Calculated properties

Pt<sub>2</sub>PbSn (P-6m2) by r²SCAN -> formation enthalpy -0.4 eV per atom
Y5CuAgBi (Fmmm) by PBEsol -> net magnetic moment μ 0.0 μB/atom